Calculated properties

We ran PBEsol ΔSCF on r2SCAN+rVV10 geometries on a surface Si atom (bonded to 3 N, and to C of the adsorbate; 0.2 Å below the adsorbate-free surface's top heavy atom) beside intact adsorbed C2H4 on pristine (0001) facet of β-phase Si3N4 (coverage 0.67 per nm²) (remark: its lab check passed, but had no case like this; the surface is metastable, as it has a lower form) and found that its Si 2p3/2 BE (vs. E_vac of the adsorbate-free surface, one-point calibration to experiment) is 105.97 eV and its Si 2p3/2 BE shift from the substrate signal is -0.76 eV.

When a surface Si atom (bonded to H, Si and Ge, and to N of the adsorbate; level with the adsorbate-free surface's top heavy atom) beside reacted Al(NMe2)3 (inserted into a surface Ge-Si bond) on Si0.5Ge0.5(100)(2×1) surface with one hydrogen atom bonded to each end of every dimer (coverage 0.82 per nm²) is calculated with r2SCAN ΔSCF on r2SCAN+rVV10 geometries (remark: its lab check passed, but had no case like this; one random arrangement of the alloy; other products may be lower), the Si 2p3/2 BE (vs. E_vac of the adsorbate-free surface, one-point calibration to experiment) is 105.01 eV, the Si 2p3/2 BE shift from the substrate signal is 1.06 eV, the initial-state contribution to the Si 2p3/2 core-level shift relative to the substrate peak is 0.62 eV and the final-state term of ΔEB(Si 2p3/2) relative to the substrate peak is 0.44 eV.

We ran PBEsol ΔSCF on r2SCAN+rVV10 geometries on a Si atom (in Cl3Si; bonded to 3 Cl, and to Cu of the surface) of reacted SiCl4 (split into Cl3Si (on Cu) and Cl (on Cu)) on bare Cu(100) (coverage 0.99 per nm²) (remark: its lab check passed, but had no case like this; other products may be lower) and found that its Si 2p3/2 core-level binding energy relative to EF (calibrated against one experimental peak) is 101.51 eV.

When a Si atom (in Br3Si; bonded to 3 Br, and to O of the surface) of reacted SiBr4 (split into Br3Si (on Hf and O) and Br (on Hf)) on bare monoclinic HfO2(-111) (coverage 0.76 per nm²) is calculated with HSE06 ΔSCF on r2SCAN+rVV10 geometries (remark: its lab check passed, but had no case like this; other products may be lower), the Si 2p3/2 BE (vs. E_vac of the adsorbate-free surface, one-point calibration to experiment) is 108.81 eV.

When a Si atom (in C4H12NOSi; bonded to H, O and N, and to O of the surface) of the adsorbed product of the step O-SiH2(NHtBu)* + OH → O-SiH(NHtBu)(OH)* + H (earlier: SiH2(NHtBu)2 binds at O-H and loses NHtBu as tBuNH2) on α-cristobalite SiO2(101) slab with single (Q3) silanols at a coverage of 4.9 nm⁻² (coverage 0.61 per nm²) is calculated with PBEsol ΔSCF on r2SCAN+rVV10 geometries (remark: its lab check passed, but had no case like this; the product may have lower forms), the Si 2p3/2 BE (vs. E_vac of the adsorbate-free surface, one-point calibration to experiment) is 107.54 eV and the Si 2p3/2 BE shift from the substrate signal is -0.86 eV.

When a Si atom (in SiH; bonded to H, and to 3 Pd of the surface) of reacted SiH2I2 (split into SiH (on Pd), H (on Pd) and 2 × I (on Pd)) on clean Pd(111) (coverage 0.95 per nm²) is calculated with RPBE ΔSCF on r2SCAN+rVV10 geometries (remark: its lab check passed, but had no case like this; other products may be lower), the Si 2p3/2 core-level binding energy relative to EF (calibrated against one experimental peak) is 99.49 eV.

When a surface Si atom (bonded to 4 Ni and Si, and to N of the adsorbate; 0.2 Å above the adsorbate-free surface's top heavy atom) beside reacted SiMe3(NHSiMe3) (split into C3H9Si (on Si) and C3H10NSi (on Si)) on bare NiSi(010), in the setting Pnma, whose b is the shortest axis (coverage 0.44 per nm²) is calculated with RPBE ΔSCF on r2SCAN+rVV10 geometries (remark: its lab check passed, but had no case like this; the thin slab distorts; the surface is metastable, as it has a lower form; other products may be lower), the Si 2p3/2 core-level binding energy relative to EF (calibrated against one experimental peak) is 99.65 eV and the Si 2p3/2 BE shift from the substrate signal is -0.03 eV.

We ran PBEsol ΔSCF on r2SCAN+rVV10 geometries on a Si atom (in Cl5Si2; bonded to 2 Cl and Si, and to O of the surface) of the adsorbed product of the step O-H* + Si2Cl6 → O-Si(SiCl3)Cl2* + HCl (SiCl3 = trichlorosilyl) on hydroxyl-covered anatase TiO2(001) with a terminal OH density of 4.7 × 10¹⁴ cm⁻² (coverage 0.78 per nm²) (remark: its lab check passed, but had no case like this; the real surface's full reconstruction is left out; the product may have lower forms) and found that its Si 2p3/2 BE (vs. E_vac of the adsorbate-free surface, one-point calibration to experiment) is 107.59 eV.

When a surface Si atom (bonded to 3 Si, and to Si of the adsorbate; 0.3 Å below the adsorbate-free surface's top heavy atom; one of 3 alike) beside the adsorbed product of the step SiCl3* → SiCl2* + Cl* (earlier: Si2Cl6 dissociates at its bond to SiCl3; SiCl3 = trichlorosilyl) on bare Si(100), with buckled dimers (p(2×2)) (coverage 0.85 per nm²) is calculated with PBEsol ΔSCF on r2SCAN+rVV10 geometries (remark: its lab check passed, but had no case like this; the product may have lower forms), the Si 2p3/2 BE (vs. E_vac of the adsorbate-free surface, one-point calibration to experiment) is 104.62 eV and the Si 2p3/2 BE shift from the substrate signal is 0.28 eV.

We ran r2SCAN ΔSCF on r2SCAN+rVV10 geometries on a Si atom (in Cl5Si2; bonded to 2 Cl and Si, and to As of the surface) of reacted Si2Cl6 (split into Cl5Si2 (on As) and Cl (on Ga)) on clean (110)-oriented GaAs surface (coverage 0.74 per nm²) (remark: its lab check passed, but had no case like this; other products may be lower) and found that its Si 2p3/2 BE (vs. E_vac of the adsorbate-free surface, one-point calibration to experiment) is 107.01 eV.

When a Si atom (in SiH3; bonded to 3 H, and to N of the surface) of reacted SiH3Cl (split into SiH3 (on N and Ti) and Cl (on Ti)) on clean (100)-oriented TiN surface (coverage 0.86 per nm²) is calculated with RPBE ΔSCF on r2SCAN+rVV10 geometries (remark: its lab check passed, but had no case like this; other products may be lower), the Si 2p3/2 core-level binding energy relative to EF (calibrated against one experimental peak) is 101.58 eV.